Computed values

Calculations on a (112̄0) slab of AuSrP [P6₃/mmc] (6.5-Å-thick slab) with r2SCAN yield a nearest-neighbor distance averaged over all atoms of 2.652 Å, a film thickness t from the outermost nuclear positions of 4.584 Å and a minimum atomic pair distance r_min of 2.410 Å.

With PBEsol, we obtain for the (001) surface of B-Ta2O5 [C2/c] (10.7 Å film) a nearest-neighbor distance averaged over all atoms of 1.874 Å, a film thickness t from the outermost nuclear positions of 11.23 Å and a minimum atomic pair distance r_min of 1.743 Å.

Calculations on a (0001) slab of RhIr₂ [P3̄m1] (6.6-Å-thick slab) with r2SCAN yield a nearest-neighbor distance averaged over all atoms of 2.650 Å, a film thickness t from the outermost nuclear positions of 4.279 Å and a minimum atomic pair distance r_min of 2.650 Å.

With PBEsol, we obtain for a thin film exposing the (100) face of Hg₅Mn₂ (around 10 angstroms thick, outermost mercury swapped out for gold) a nearest-neighbor distance averaged over all atoms of 2.760 Å, a thickness excluding van der Waals radii of 8.492 Å and a nearest-neighbor distance between a substituted site and the rest of the film of 2.618 Å.

Calculations on the (010) surface of CaAu2Zn5 [Immm] (11.1 Å film) with r2SCAN yield a nearest-neighbor distance averaged over all atoms of 2.641 Å, a film thickness t from the outermost nuclear positions of 10.08 Å and a minimum atomic pair distance r_min of 2.526 Å.

With r2SCAN, we obtain for a (100) slab of NbYAsO [P4/nmm] (9.8-Å-thick slab) a nearest-neighbor distance averaged over all atoms of 2.388 Å, a film thickness t from the outermost nuclear positions of 8.166 Å and a minimum atomic pair distance r_min of 2.115 Å.

Calculations on a (101̄0) slab of CuPt₂Co [R3̄m] (7.8-Å-thick slab) with r2SCAN yield a nearest-neighbor distance averaged over all atoms of 2.552 Å, a film thickness t from the outermost nuclear positions of 7.114 Å and a minimum atomic pair distance r_min of 2.455 Å.

With PBEsol, we obtain for a (110) slab of inverse Heusler GaCoMn₂ [F4̄3m] (6.0-Å-thick slab) (remark: doubtful) a nearest-neighbor distance averaged over all atoms of 2.384 Å, a film thickness t from the outermost nuclear positions of 4.524 Å and a minimum atomic pair distance r_min of 2.320 Å.